DFT results

formula; case; theory; remark; q_Bader(attacked La) [e]; partial charge (Bader) on the leaving O [e]
amorphous LaAlO3; reaction La-O + HCl → La-Cl + H-O of one molecule with one La-O bond, at one 2.5 Å bond picked for a low transition state, with the attacked La bonded to 6 O, and the leaving O to 1 Al and 3 La at angles of 91°, 111° and 141° to the bond, before the molecule comes; r2SCAN+rVV10; a learned potential made the glass; 2.17; -1.52
vitreous La2Hf2O7; reaction La-O + NH3 → La-NH2 + H-O of one molecule with one La-O bond, representative La–O bond of 2.57 Å, attacked La 6-coordinated by O, leaving O bonded to 4 La at 97°, 98° and 146° to the bond, pristine glass before the molecule arrives; r2SCAN+rVV10; a learned potential made the glass; 2.16; -1.38